Simulation summary

We ran r²SCAN on Zn substituting for Au in La3AuGa3Ge2 [P31m] (1 in 6) and found that its lattice constant a is 7.423 Å, its lattice constant c is 4.388 Å, its mean distance from the doped site to its 9 nearest neighbours is 2.830 Å and its change in volume per atom is -0.128 %.
When titanium-site vanadium (site 1 of 2) in TiSi₃C₄ [P3m1, #156] (25% V doping) is calculated with TASK, the net spin moment of the cell is 1 μB and the largest spin moment on one atom is 0.927 μB.
When TlHCl₂ [P2₁/m, #11] is calculated with DFT-LDA, the hole mass (harmonic mean over directions) is 0.886 m_e.
We ran DFT-LDA on Ta₄Se₃S₃ [Pm, #6] and found that its density of states within about 0.4 eV of the Fermi level is 0.428 states/eV per atom.
We ran MS0 on Ti₃FeAl₃Si₂ [P6̄2m, #189] and found that its density of states within about 0.4 eV of the Fermi level is 0.648 states/eV per atom.
We ran r²SCAN on oxygen-site hydrogen in scheelite-type YVO₄ [I4₁/a, #88] (6.25% H doping) and found that its net spin moment of the cell is 1 μB and its largest spin moment on one atom is 0.751 μB.
We ran HISS on neutral antisite zinc on the phosphorus sublattice (5-fold site) in Ca₂Ir₄ZnP₃ [P4̄m2, #115] (supercell of 30 atoms) and found that its density of states within about 0.4 eV of the Fermi level is 0.258 states/eV per atom.
When the ZrVGe (001) surface [I4/mmm, #139] (21.6 Å slab) is calculated with r²SCAN, the work function is 2.92 eV.
We ran DFT-LDA on Sn2Cd2PbSeTe4 [Cmmm] and found that its density of states within about 0.4 eV of the Fermi level is 0.197 states/eV per atom.
When the Ti₃Ni (001) surface [Cmcm, #63] (4.1 Å slab) is calculated with GGA-PBEsol, the calculated band gap is 0.00 eV.
When BiSeI [P21/m] is calculated with r²SCAN+D3(BJ), the hole mass (harmonic mean over directions) is 2.362 m_e.
When indium-site lutetium in blue gold (AuIn₂) (1 out of 16) is calculated with MS0, the density of states within about 0.4 eV of the Fermi level is 0.329 states/eV per atom.
We ran r²SCAN on Ni₂CuGe₄ [R3̄m, #166] and found that its volume is 14.8 Å³/atom.
When niobium-site cobalt in fergusonite YNbO₄ (1 out of 4) is calculated with r²SCAN, the lattice constant a is 7.300 Å, the lattice constant b is 11.01 Å, the lattice constant c is 5.160 Å, the mean distance from the doped site to its 4 nearest neighbours is 1.744 Å and the change in volume per atom is 0.043 %.
We ran r²SCAN on CaAgF₄ [I4/mcm, #140] and found that its formation energy is -2.77 eV/atom.
When BaPd3O4 [Pm-3n] is calculated with GGA-PBEsol, the formation energy is -1.11 eV/atom.
When the Ag₃Cu₄ (112̄0) surface [R3̄m, #166] (6.8 Å slab) is calculated with mBEEF (remark: doubtful: it includes the strain energy of another functional's geometry), the surface energy is 0.93 J/m2.
We ran SOGGA on Co₅NiGa₆ [Cmmm, #65] and found that its density of states within about 0.4 eV of the Fermi level is 0.576 states/eV per atom, its spin polarisation near the Fermi level is 12.31 % and its largest spin moment on one atom is 0.377 μB.
When nitrogen-site carbon (next to 3 Ga and 3 In) in Sc₃In₂GaN₆ [P3̄m1, #164] (1 out of 18) is calculated with GGA-PBEsol (remark: doubtful: the moment doesn't fit the electron count, so bands are partly filled on this k-mesh), the net spin moment of the cell is 0.889 μB and the largest spin moment on one atom is 0.281 μB.
When neutral antisite silver on the scandium sublattice (4-fold site) in Sc₆AgTe₂ [P6̄2m, #189] (supercell of 27 atoms) is calculated with r²SCAN, the mean outward shift of the defect site's first shell of neighbours is 0.022 Å and the largest shift of a host atom is 0.175 Å.
We ran r²SCAN on the SrSnF₆ (001) surface [Fm3̄m, #225] (17.5 Å slab) and found that its electron affinity is 3.46 eV.
We ran vdW-DF-C09 on neutral antisite gallium on the phosphorus sublattice (site 2 of 6) in Ga₇P₆Sb [R3m, #160] (supercell of 42 atoms) (remark: doubtful: the moment doesn't fit the electron count, so bands are partly filled on this k-mesh) and found that its net spin moment of the cell is 0.558 μB and its largest spin moment on one atom is 0.104 μB.
When the MgCdZn₂O₄ (100) surface [I4̄m2, #119] (8.8 Å slab) is calculated with HSEsol, the electron affinity is 3.34 eV.
When Ba2SrAg [Pnma] is calculated with vdW-DF-cx (remark: doubtful: it includes the strain energy of another functional's geometry), the formation energy is -0.09 eV/atom.
When the ScSnO₂ (112̄0) surface [R3̄m, #166] (8.0 Å slab) is calculated with GGA-PBEsol, the density of states within about 0.2 eV of the Fermi level is 0.063 states/eV per atom.
When silicon-site palladium in β-cristobalite SiO₂ [I4̄2d, #122] (1 out of 16) is calculated with MN15-L, the net spin moment of the cell is 2 μB and the largest spin moment on one atom is 0.947 μB.
We ran r²SCAN on magnesium-site cadmium (next to 7 Ag, 4 Mg and 3 Pd) in Mg₄Pd₂Ag₃ [P3̄m1, #164] (1 out of 16) and found that its substitution energy is 0.29 eV.
When neutral antisite calcium on the magnesium sublattice in BaCaMgTe₃ [Cmcm, #63] (36-atom supercell, elemental reference states) is calculated with r²SCAN+D3(BJ), the formation energy is -0.68 eV.
When the (110) surface of Co4NiAl5 [P4/mmm] (8.0 Å film) is calculated with HSEsol, the density of states within about 0.2 eV of the Fermi level is 0.293 states/eV per atom.
When a (0001) film of AcAt₃ (about 12 Å thick, with chlorine in place of the outermost astatine) is calculated with sX-LDA, the ionization potential is 5.47 eV.
We ran PET-MAD-S 1.6 (machine-learned potential) on Ag₄Sc₄CdIn₃Al₄ [Immm, #71] and found that its shear modulus (Hill average) is 38.94 GPa, its Young's modulus (Hill average) is 99.69 GPa, its highest zone-centre vibration of the computed cell is 277.9 cm⁻¹, its energy of mixing from AgScInAl and AgScCdAl in the Pmmm structure is 0.011 meV/atom, its Poisson's ratio (Hill average) is 0.280 and its longitudinal speed of sound in a polycrystal is 4.494 km/s.
We ran r²SCAN on calcium-site titanium in CaF₂ [Pnma, #62] (1 out of 8) and found that its net spin moment of the cell is 2 μB and its largest spin moment on one atom is 1.698 μB.